Calculations on an O atom (bonded to 2 In, 1 Ga and 1 Zn; 3.44 Å from the defect) at interstitial H (charge +1; as a hydroxyl; nearest metals Zn at 2.3 Å, Ga at 2.4 Å, Zn at 2.8 Å, Zn at 2.9 Å and Zn at 3.1 Å) in a-InGaZnO4 at a low density of 5.53 g/cm³ with LAK on r²SCAN geometries (remark: such values missed their lab check; a learned potential made the glass) yield a ¹⁷O quadrupole coupling constant (C_Q) of -2.19 MHz.